Computed values

formula  symmetry  system  functional  remark  result
ScHfFeRh  P4mm  -  r2SCAN + SOC  -  orbital magnetic moment of iron with spins along the a axis 0.011 μ_B; orbital magnetic moment of rhodium with spins along the a axis 0.010 μ_B; orbital moment μL of Fe for b-axis magnetisation 0.007 μ_B; orbital moment μL of Rh for b-axis magnetisation 0.012 μ_B
Sr-Rh-Au-Sn compound Sr₂Rh₄AuSn₃  P4̄m2, #115  Au-197 Moessbauer spectrometry  r2SCAN  -  electric quadrupole splitting at the gold nucleus 0.08 mm/s; gold electric field gradient (Vzz) 0.76 ×10²¹ V/m²; gold electric field gradient (EFG) asymmetry parameter 0.00
cobalt boride (Co₃B)  I4̄, #82  -  r2SCAN + SOC  -  orbital magnetic moment of boron with spins along c -0.003 μ_B; orbital magnetic moment of boron with spins along the a axis -0.002 μ_B
MgTi2V  P4/mmm  -  r2SCAN + SOC  -  magneto-crystalline anisotropy energy density K_MCA -0.049 MJ/m³; MCA energy -0.022 meV per magnetic atom
CuFeTeO₆  P4₂nm, #102  -  r2SCAN  -  Curie temperature 322 K; spin wave stiffness D 289 meV Å²; exchange stiffness 3.7 pJ/m
Zr-Ni-Pt compound Zr₂NiPt₉  P4/mmm, #123  -  r2SCAN  -  modulus of the nickel nuclear quadrupole coupling e²Qq/h 4.02 MHz
TeSe  P1, #1  substitutional F impurity at the Se site (F(Se)), Wyckoff position 1a (0.5, 0.23, 0.68)  HSE06  -  charge-state transition level (0/+1) referenced to the VBM 0.52 eV; charge-state transition level (0/+1) under the CBM 0.50 eV; charge-state transition level (−1/0) referenced to the VBM 0.57 eV; charge-state transition level (−1/0) under the CBM 0.45 eV
Ba-Pd-Au-Ga compound Ba₂Pd₃AuGa₄  P4̄m2, #115  -  r2SCAN  -  gold electric field gradient (Vzz) 20.8 ×10²¹ V/m²; gold electric field gradient (EFG) asymmetry parameter 0.00
TiC(100)/ML Bi₂Te₃ junction  -  -  r2SCAN+rVV10 with HSE06 band edges  this method failed a lab check: a barrier's change between two contacts, against spectra  Ec − EF at the interface -0.585 eV; EF − Ev at the interface 1.022 eV
Na₂MgSi₅O₁₂  P2/c, #13  Si antisite on the Mg site (Si(Mg)), in the growth regime where the defect forms most readily  r2SCAN with HSE06 band edges  further charges may be stable  formation energy at the VBM for charge state +1 -0.75 eV
Rb2PtI6  Fm-3m  holes  HSE06 + SOC  -  Seebeck coefficient S at T = 900 K and doping concentration 1e+18 cm⁻³ 95 μV/K; Seebeck coefficient S at T = 900 K and doping concentration 1e+19 cm⁻³ 546 μV/K; Seebeck coefficient S at T = 900 K and doping concentration 1e+20 cm⁻³ 368 μV/K; Seebeck coefficient S at T = 900 K and doping concentration 1e+21 cm⁻³ 185 μV/K
Cs2Hg2GeI4  I4/mmm  -  r2SCAN+rVV10  -  mercury electric field gradient (Vzz) -9.34 ×10²¹ V/m²; mercury electric field gradient (EFG) asymmetry parameter 0.00
film of Pd(111) on LiGaO₂(100)  -  -  r2SCAN+rVV10  this method failed a lab check: a work of adhesion's change between two substrates  interfacial cleavage energy 1.17 J m⁻²; adhesion energy Wad (capped at twice the metal's surface energy) 1.17 J m⁻²; Young's contact angle 112 deg
YAu4Zn2  I4/mmm  197Au Mössbauer spectrum  r2SCAN  -  electric quadrupole splitting at the gold nucleus 1.41 mm/s; gold electric field gradient (Vzz) 11.5 ×10²¹ V/m²; gold electric field gradient (EFG) asymmetry parameter 0.99
Hf₂ON₂  P1, #1  substitutional C impurity at the O site (C(O)), 1a site (0.22, 0.74, 0.21), most favorable growth conditions for the defect  r2SCAN with HSE06 band edges  further charges may be stable  formation energy at the VBM for charge state +3 -0.58 eV; formation energy at the VBM for charge state +1 2.27 eV
Cu2MgSn3S8  R-3m  holes  HSE06 + SOC  -  Seebeck coefficient S at T = 900 K and doping concentration 1e+18 cm⁻³ 782 μV/K; Seebeck coefficient S at T = 900 K and doping concentration 1e+19 cm⁻³ 592 μV/K; Seebeck coefficient S at T = 900 K and doping concentration 1e+20 cm⁻³ 394 μV/K; Seebeck coefficient S at T = 900 K and doping concentration 1e+21 cm⁻³ 197 μV/K